DFT results

[transition-state theory on optB88-vdW//r²SCAN+rVV10 (no better than guessing on published processes)] bare W(110) versus amorphous Si3N4 with 4.3 NH2 and 4.3 NH per nm², initial uptake of tricarbonyl(cycloheptatriene)molybdenum after the inhibitor 3-hexyne (100 Pa; a layer with a one-molecule gap in each cell wherever it stays), precursor partial pressure 10 Pa (remark: r2SCAN+rVV10 missed its lab check on sticking probabilities; first steps on ideal surfaces, not a film's selectivity; one patch of a glass that a learned potential made; the slab has a lower form; this approach missed its lab check on selectivity; uptake on W(110) is rough): log10[uptake rate on W(110) / uptake rate on Si3N4] at 150 °C = 8.1, log10[uptake rate on W(110) / uptake rate on Si3N4] at 250 °C = 5.9, log10[uptake rate on W(110) / uptake rate on Si3N4] at 350 °C = 4.5